Simulation summary

Ba2AuP (R-3m), neutral Ba interstitial, 28-atom cell by HSE -> calculated max. energy gap near EF 0.726 eV, calculated energy gap between occupied and unoccupied states 0.184 eV
Ti2Ag (I4/mmm), Sb substituting for Ag, 1 in 9 by GGA-PBEsol -> N(E) within ~0.4 eV of EF 0.885 states/eV per atom
Mo6PtAl (P-4m2), neutral Mo-on-Al antisite, 32-atom cell, from the pure elements by vdW-DF-C09 (remark: doubtful: it includes the strain energy of another functional's geometry) -> energy of formation 1.12 eV
La2Ni2Ga (P4/mbm), Au substituting for Ni, 1 in 12 by HSE -> N(E) within ~0.4 eV of EF 0.534 states/eV per atom
V₂Sn (I4/mmm), (100) surface, 4.8 Å film by mBEEF -> N(E) within ~0.2 eV of EF 0.880 states/eV per atom
ZrFe₆Ge₆ (P6/mmm), (10-11) surface, 7.6 Å film by GGA-PBEsol (remark: not the ground state) -> mean NN distance 2.440 Å, geometric slab thickness excluding atomic radii 6.439 Å, separation of the closest pair of atoms 2.327 Å
TaMo₁₅ (Pm-3m), substitutional W on the Mo site (site 2 of 4), 1 in 30 by r2SCAN+SOC -> N(E) within ~0.4 eV of EF 0.541 states/eV per atom
HfZr3WC5 (R3m), Nb substituting for Hf, 1 in 4 by HSE (remark: doubtful: the cells may differ in a second way, such as a distortion that only some of them made, so their differences needn't come from the stated change) -> N(E) within ~0.4 eV of EF 0.142 states/eV per atom